Calculated properties

## Sc2WB6 (scandium tungsten boride) (space group P6/mmm, no. 191)
r²SCAN results
E_f: -0.82 eV atom⁻¹